Simulation summary

According to DD-PBE0 on HSE06 geometries, the (W_Hf–S_O) defect complex in monoclinic HfO2 (charge -1, spin 3/2, on the O site with 3 Hf at a mean 2.08 Å, about C1 symmetry, nucleus: Hf with 6 O at 2.09 to 2.21 Å and 1 S at 2.40 Å, 4.39 Å from the atom with the most spin) (remark: hardly checked against measurements for such a metal; the isotropic part lacks core polarization) has a Hf-177 isotropic HFCC of 8.88 MHz and an axial part (A∥ − A_iso)/2 of the ¹⁷⁷Hf hyperfine tensor of 0.55 MHz.

According to r²SCAN on HSE06 geometries, the (La_Zr–Al_Zr) defect complex in ordered Hf0.5Zr0.5O2 (Pc) (polar orthorhombic phase, Hf and Zr in alternate (001) planes, charge -1, spin 1/2, about C1 symmetry, nucleus: Hf with 7 O at 2.05 to 2.21 Å, 2.21 Å from the atom with the most spin) (remark: this charge is never the stable one; the isotropic part lacks core polarization) has a Hf-177 isotropic HFCC of -21.3 MHz and an axial part (A∥ − A_iso)/2 of the ¹⁷⁷Hf hyperfine tensor of -0.64 MHz.

At the r²SCAN on HSE06 geometries level, the (Si_Hf–B_Si) defect complex in HfSiO4 (I41/amd) (charge -2, spin 1/2, about Cs symmetry, nucleus: Hf with 8 O at 2.10 to 2.32 Å, 3.34 Å from the atom with the most spin, mean of 2 alike) (remark: the isotropic part lacks core polarization) shows a Hf-177 isotropic HFCC of -2.48 MHz and an axial part (A∥ − A_iso)/2 of the ¹⁷⁷Hf hyperfine tensor of -0.09 MHz.